DFT results

Crystal, Space group, Case, Functional, Remark, Ballistic conductance normalised to width [G₀/nm], Conductance per unit cross-section in the ballistic limit [×10¹⁵ S/m²], Conductance per unit cross section relative to bulk in the ballistic limit, Conductivity relative to bulk at the same constant relaxation time
OsSi, "Pm-3m, no. 221", "free-standing (110) nanofilm (thickness 0.62 nm), 3 atomic layers, 300 K, current along [001]", r2SCAN, not checked against measurements, 7.78, 0.967, 2.23, 1.11